Calculated properties

PdSnSe4 in P2/m, sheet, 3 layers by HSE06+D3(BJ) => calculated band gap 0.61 eV